DFT results

Pd2NiIn4 [#166], same cell size and shape as Pd2NiSn4
functional: MACE-MPA-0 (machine-learned potential)
remark: without LO-TO splitting
top zone-centre optical mode: 179 1/cm

wurtzite cadmium selenide [#186], (0001)-plane biaxial strain: -1.5%, cell clamped out of plane
functional: GGA-PBEsol
calculated minimum direct band gap: 0.570 eV
experiment: unstrained CdSe (P63mc): band gap = 1.74 eV (300 K)